We ran r2SCAN on Zr$_3$Si$_4$Se (Pmmn, #59) and found that its shear modulus is 89 GPa and its Young's modulus is 215 GPa.
We ran r2SCAN on CaB$_3$C (P4/mbm, #127) and found that its shear modulus is 148 GPa and its Young's modulus is 352 GPa.
We ran r²SCAN+rVV10 on Bi2GaAsTe6 (R3) and found that its shear modulus is 14 GPa and its Young's modulus is 34 GPa.
We ran r²SCAN+D4 on W$_5$Se$_4$S$_6$ (R3m, #160) and found that its shear modulus is 39 GPa and its Young's modulus is 94 GPa.
When NaSn$_3$P$_3$ (Pmc2$_1$, #26) is calculated with r2SCAN, the shear modulus is 16 GPa and the Young's modulus is 40 GPa.
In experiments on CaSO4 (anhydrite, Cmcm), the shear modulus is 33.6 GPa (isotropic polycrystalline average) and the Young's modulus is 79 GPa. We ran r2SCAN on monazite-type CaSO4 (P21/c) and found that its shear modulus is 28 GPa and its Young's modulus is 73 GPa.
When Ca$_2$FeMo$_3$O$_{12}$ (I4$_1$/a, #88) is calculated with r²SCAN+U, the shear modulus is 29 GPa and the Young's modulus is 80 GPa.
We ran r²SCAN+rVV10 on MgMoOs$_2$ (Fm$\bar{3}$m, #225) and found that its shear modulus is 135 GPa and its Young's modulus is 347 GPa.